DFT results

Calculations on the etch step (*N)2(*NH)SiF + H2O(g) → (*N)2SiF(OH)···*NH2 (H2O adding across the Si-N back bond (to *NH)) on β-Si$_3$N$_4$(0001) with 6.0 × 10¹⁴ OH/cm² and 6.0 × 10¹⁴ NH/cm² (A$_{cell}$ = 1.50 nm²) with transition-state theory on RPBE//r2SCAN+rVV10 (remark: r2SCAN+rVV10 missed its lab check on barriers; the surface is metastable, as it has a lower form) yield a common logarithm of the rate in s⁻¹ per empty site for crossing the barrier from the gas at 1 Torr and 25 °C of -31.0, a common logarithm of the rate in s⁻¹ per empty site for crossing the barrier from the gas at 1 Torr and 250 °C of -16.9, a common logarithm of the rate in s⁻¹ per empty site for crossing the barrier from the gas at 1 Torr and 600 °C of -9.3 and a base-10 logarithm of the first-order rate constant in s⁻¹ for reaction of the adsorbed reactant at 25 °C of -22.4. Calculations on the reaction Si2H6(g) → Si2H5* + H* (dissociative adsorption) at the two atoms of one dimer (bare Ge and bare Ge) on adsorbate-free Si$_{0.75}$Ge$_{0.25}$(001)-(2×1) with its in-plane lattice constrained to that of Si (−1.0%) (in-plane supercell area 2.36 nm²) with transition-state theory on r2SCAN+rVV10 (remark: this method missed its lab check on barriers; one random arrangement of the alloy) yield a lg(r/s⁻¹) per free surface site, gas → TS, 1 Torr, 400 °C of 1.6, a lg(r/s⁻¹) per free surface site, gas → TS, 1 Torr, 600 °C of 1.6, a lg(r/s⁻¹) per free surface site, gas → TS, 1 Torr, 800 °C of 1.6, a lg(r/s⁻¹) per free surface site, gas → TS, 1 Torr, 1000 °C of 1.6, a log₁₀ of the first-order rate constant for reaction from the adsorbed state, in s⁻¹, at 400 °C of 8.4 and a log₁₀ of the first-order rate constant for reaction from the adsorbed state, in s⁻¹, at 600 °C of 9.1.